First-principles data

formula & symmetry & case & functional & remark & result \\
\hline
amorphous HfO2 with 6.7 OH per nm² & - & reaction O-[C4H12NSi]* + HfCpCl3 → O-Hf(C5H5)Cl2* + [C4H12NSi]Cl (HfCpCl3 = trichloro(cyclopentadienyl)hafnium) at a full inhibitor layer of bis(dimethylamino)dimethylsilane (bound by SiMe2(NMe2)2 + H* → SiC4H12N* + C2H7N; 1.7 per nm²), less one molecule per cell,, 1.19 nm² cell, gas at 10 Pa & transition-state theory on ωB97M-V//r2SCAN+rVV10 & not checked against measurements; one patch of a glass that a learned potential made; with estimated vibrations & lg(k/s⁻¹) for the reaction starting from the adsorbed state, 250 °C -11.0 \\
a-SiO$_2$ with an OH site density of 4.1 sites/nm² & - & tricarbonyl(1,3-cyclohexadiene)ruthenium adsorbed on a full inhibitor layer of acetic acid (bound by AcOH + OH* → C2H3O2* + H2O; 3.4 per nm²), less one molecule per cell,, 1.45 nm² periodic slab, gas held at 10 Pa & transition-state theory on HSE06-D3(BJ)//r2SCAN+rVV10 & not checked against measurements; one patch of a glass that a learned potential made; the slab has a lower form; with estimated vibrations & log10 θ$_{eq}$ of the intact molecule at 250 °C, neglecting reactions -8.3 \\
am-Ga$_2$O$_3$ & - & Ga atom (bonded to 4 O; 3.50 Å from the defect) at interstitial H (charge -1; as a hydroxyl; nearest metals Ga at 2.4 Å, Ga at 2.4 Å, Ga at 2.8 Å, Ga at 3.2 Å and Ga at 3.4 Å) & LAK on r2SCAN geometries & such values missed their lab check; a learned potential made the glass; metals trap two of the electrons, and in HSE06 such forms are almost never as stable as charge +1; includes a lasting rearrangement of the glass & nuclear quadrupole coupling constant C_Q of ⁷¹Ga 15.7 MHz \\
gas-phase CO⁺ formation via e⁻ + Ru(C$_2$H$_4$)(CO)$_3$ → Ru(C$_2$H$_4$)(CO)$_2$ + CO⁺ + 2e⁻ & - & - & B2GP-PLYP-D3(BJ)//ωB97X-D3(BJ) & not checked against measurements & thermodynamic threshold energy at 0 K 15.71 eV \\
InGaZnO$_4$ (amorphous, low density, 4.75 g/cm³) & - & O vacancy holding one H (charge 0; as H on metal; the missing O was bonded to 2 In and 1 Ga; nearest metals Ga at 1.6 Å, In at 2.3 Å, In at 3.2 Å, Ga at 3.3 Å and In at 3.6 Å) & LAK on r2SCAN geometries & not checked against measurements; a learned potential made the glass; this form is never the stable one in HSE06 & standard deviation of the complete electron paramagnetic resonance line shape from hyperfine coupling to indium, gallium and hydrogen nuclei 813.0 mT; RMS field spread σ$_B$ of the whole In, Ga and H EPR hyperfine pattern about its center of gravity (largest single-nucleus contribution excluded) 29.3 mT; effective fraction of the ~170-atom cell over which the spin is delocalised (participation ratio) 0.025 \\
amorphous oxide of In and Ga in the atomic ratio 1:1 & - & O atom (bonded to 3 In and 1 Ga at 1.87 to 2.52 Å), quenched structure 2, no defects & DFT-r2SCAN & such values missed their lab check; a learned potential made the glass; the sign means little, as η is near 1 & ¹⁷O C_Q 2.57 MHz; EFG tensor asymmetry 0.93 \\
trigonal SrAl$_2$H$_2$ & No. 164 & relaxed using the r2SCAN functional & r2SCAN + Boltzmann transport with a constant mean free path & this method missed its lab check; the mean Hall coefficient's sign depends on the scattering that is assumed & low-field Hall coefficient R$_0$ for H ∥ a at T = 295 K -93.6 ×10⁻¹⁰ m³/C; R$_H$ (ordinary, B → 0, B ∥ c, T = 295 K, negative if electron-like) 35.3 ×10⁻¹⁰ m³/C; direction-averaged initial slope dρ_H/dB of the ordinary Hall resistivity at 295 K (negative if electron-like) -50.6 ×10⁻¹⁰ m³/C \\
Cu at the Σ7 (0001) twist grain boundary in hcp Ru & - & one solute atom per 1.33 nm² & DFT-r2SCAN & this method missed its lab check & impurity segregation energy from substitutional solution in bulk ruthenium, energetically most favourable site (negative if bound) -0.58 eV \\
4H-SiC & P63mc & Sb on Si's site, on the 2b site with 4 C neighbours at a mean 1.89 Å & HSE06 + a hydrogenic model with r2SCAN's band mass & the host's gap may be too narrow; this method missed its lab check & (+/0) thermodynamic transition level above the valence band edge 3.09 eV; (+/0) thermodynamic transition level below the conduction band edge 0.05 eV \\
Ge in place of one Si atom 3.0 Å below the Co/Si-terminated CoSi(100) surface & - & - & rev-vdW-DF2 & - & vertical offset of Ge above the highest atoms of the clean substrate -2.95 angstrom; shift of Ge from its lattice site 0.03 angstrom; shortest Ge–Co distance 2.34 angstrom; shortest Ge–Si distance 2.73 angstrom; Bader charge of the germanium atom 0.19 e; largest shift in a host atom's position 0.07 angstrom \\
bare Si(100), with buckled dimers (p(2×2)) & - & C atom (bonded to 3 H and C; C-C 1.51 Å) of intact adsorbed AlEt3, coverage 0.85 per nm² & PBEsol ΔSCF on r2SCAN+rVV10 geometries & its lab check passed, but had no case like this; at best metastable, as a reacted form is lower & E$_B$(C 1s) (adsorbate-free surface E$_{vac}$ = 0, calibrated to one experimental line) 289.23 eV \\
clean monoclinic ZrO$_2$($\bar{1}$11) slab & - & N atom (in C6H18N3Zr; bonded to 2 C and Zr, and to Zr of the surface; N-C 1.46 to 1.47 Å, N-Zr 2.22 Å, N-surface Zr 2.37 Å) of reacted Zr(NMe2)4 (split into C6H18N3Zr (on O and Zr) and C2H6N (on Zr)), θ = 0.75 nm⁻² & r2SCAN on r2SCAN+rVV10 geometries & other products may be lower & Bader effective charge of nitrogen in the ground state -1.34 e; net Bader charge of the core-ionized nitrogen atom, core-hole charge included -1.23 e; extra electrons in the adsorbate's Bader volumes with the core hole relative to the ground state (overestimate of charge transfer) 0.25 \\
Mo(110)-mediated fragmentation of Al(CH$_3$)* into Al* and CH$_3$* & - & - & r2SCAN+rVV10//rev-vdW-DF2 & this method puts whole depositions too far uphill & Δ$_r$E for separately adsorbed species -0.14 eV \\
tetragonal NbP & No. 109 & freestanding 0.66 nm thick membrane with (112) surface orientation, made, 6-atomic-layer slab, asymmetrically terminated, topmost layer Nb, 300 K, J ∥ [11$\bar{1}$] & PBEsol + non-self-consistent spin-orbit coupling on rescaled r2SCAN geometries & not checked against measurements; functionals differ widely on its moments & ballistic conductance per unit width 3.13 G₀/nm; ballistic Landauer conductance per cross-sectional area G/A 0.372 ×10¹⁵ S/m²; Sharvin conductance per unit area relative to the bulk value 10.6; (σ/τ)/(σ/τ)_bulk at equal constant τ 5.58 \\
the third transition state in the aqueous cleavage of the Si-N bond of Si(NH2)2F-NHSiH3 (a cluster model of silicon nitride) by F⁻ & - & 4 further explicit waters, etchant at 1 mol/L, associative path; at this point: Si-F forms & B3LYP-D4/C-PCM & - & interatomic distance r(Si-N) for the bond to the departing group 1.766 angstrom; magnitude of the unstable-mode frequency 137 cm^-1; r(Si–F, forming) 2.281 angstrom; ∠(incoming group···central atom–leaving group) 169 ° \\
cubic BN & No. 216 & germanium on a boron site at a coherent twin boundary (CTB) on (111), rotational twin, charge state +1 & PBEsol on r2SCAN geometries & not checked against measurements & dopant segregation energy at the site closest to the fault plane, taken from the side of the polar fault with the lower dopant energy, negative values meaning segregation is favored -0.097 eV; dopant segregation energy at the most favorable site near the fault, taken from the side of the polar fault with the lower dopant energy, negative values meaning segregation is favored -0.129 eV \\